Computed values

| crystal | space group | method | shear modulus [GPa] | E [GPa] | negative ratio of transverse to axial strain | theoretical density [g cm⁻³] | hydrostatic bulk modulus [GPa] | elastic anisotropy index Aᵁ |
|---|---|---|---|---|---|---|---|---|
| LaAgZnAs2 (lanthanum silver zinc arsenide) | P3m1 | r2SCAN meta-GGA | 17.8 | 49.3 | 0.39 | 6.72 | 73.8 | 9.8 |
| LaMnSe3 (lanthanum manganese selenide) | P21/c | r²SCAN+rVV10 | 20.3 | 53.3 | 0.31 | 5.40 | 43.9 | 0.98 |
| NbNi2B4 | Immm | r2SCAN meta-GGA | 145 | 371 | 0.28 | 6.99 | 277 | 0.58 |
| ZnNiOS | P63mc | r2SCAN meta-GGA | 45.3 | 120 | 0.32 | 5.22 | 113 | 0.30 |
| intermetallic Mg4Ni | I4/m | r2SCAN meta-GGA | 32.0 | 79.3 | 0.24 | 2.79 | 50.2 | 3.5 |
| Pd4Pt5Cu | P4/mmm | r2SCAN meta-GGA | 63.4 | 174 | 0.37 | 16.5 | 223 | 0.74 |
| Ca9Sn3N2 (calcium tin nitride) | P-3m1 | r2SCAN meta-GGA | 28.4 | 70.1 | 0.24 | 3.44 | 44.2 | 0.93 |
| intermetallic Ba3IrAu | P21/m | r2SCAN meta-GGA | 8.6 | 22.9 | 0.33 | 7.21 | 19.3 | 2.6 |
| intermetallic LaNi3PdGa | P2/m | r2SCAN meta-GGA | 55.5 | 147 | 0.32 | 8.78 | 135 | 0.32 |
| Sc4BiSb2As | P2/m | r2SCAN meta-GGA | 43.0 | 108 | 0.25 | 5.97 | 72.9 | 0.73 |
| AgZr4Se8 (silver zirconium selenide) | R-3m | r²SCAN+rVV10 | 18.9 | 49.4 | 0.30 | 5.56 | 36.8 | 4.6 |
| intermetallic ZnAl | P4/nmm | r2SCAN meta-GGA | 42.7 | 111 | 0.30 | 5.06 | 90.9 | 0.22 |